r2SCAN+rVV10+SOC predicts that a neutral In vacancy (site 4 of 5) in In5GaP3As3 (space group Cm) (36-atom cell, from the pure elements) (remark: doubtful: it includes the strain energy of another functional's geometry) has a formation energy E_f of 4.5 eV.
r2SCAN+rVV10+SOC gives Sn substituting for Pt in L12 Pt3In (space group Pm-3m) (1 in 24) (remark: doubtful) a ΔE_sub of -0.4 eV.
DFT (r2SCAN) gives an In-for-Sn substitution (InSn) in ZnSnBi2 (space group I-42d) (1 in every 8 substituted) a near-Fermi-level density of states (DOS, window half-width ≈ 0.4 eV) of 0.165 states/eV per atom.
optB88-vdW gives a H-for-O substitution (HO) (site 4 of 6) in P2WO8 (space group P-1) (1 in every 32 substituted) (remark: doubtful) a total spin magnetic moment of the cell of 0.126 Bohr magnetons.
DFT-PBEsol gives Ca substituting for Ta (site 1 of 2) in TaIr (space group Pmma) (1 in 12) a ΔE_sub of 2.2 eV.
hybrid DFT (HSE06) gives La3YLu4O12 (space group Pm) (remark: doubtful: it includes the strain energy of another functional's geometry) a ΔE_mix vs. Pnma LaLuO3 and Pnma YLuO3 of 5.896 meV per atom.
PBEsol+DMFT predicts that a vanadium-for-Ti substitution in Heusler TiCu2Al (1 in every 8 substituted) has a largest screened d-shell local moment in the paramagnetic phase of 1.627 Bohr magnetons and a max. instantaneous d moment of 2.481 Bohr magnetons.
DFT-PBEsol gives a Lu-for-La substitution (LuLa) in La2Pt3GaSi4 (space group C222) (1 in every 6 substituted) a near-Fermi-level density of states (DOS, window half-width ≈ 0.4 eV) of 0.323 states/eV per atom.
DFT-PBEsol gives Bi substituting for Se (site 1 of 3) in Cu3SbSe4 (space group Pmn21) (1 in 16) a near-Fermi-level density of states (DOS, window half-width ≈ 0.4 eV) of 0.427 states/eV per atom.
MACE-MPA-0 (machine-learned potential) gives Hf substituting for Ta (next to 12 Co, 1 Ta and 3 W) in Ta3WCo8 (space group P3m1) (1 in 9) a ΔE_sub of -0.2 eV.
hybrid DFT (HSE06) gives the (110) surface of CuAlGe (space group F-43m) (8.1 Å slab) (remark: doubtful: it includes the strain energy of another functional's geometry) a surface energy γ of 0.9 J/m^2.
WC predicts that a neutral H interstitial in PdZn2F6 (space group P-31m) (27-atom cell, from the pure elements) (remark: doubtful: it includes the strain energy of another functional's geometry) has a formation energy E_f of -0.4 eV.